First-principles data

formula, symmetry, system, theory, result
W2MoS4Se2, -, sheet, revTPSS, ionization potential 5.58 eV
NbReSi, #189, "(10-10) surface, 6.0 Å film", DFT (PBE), work function 4.44 eV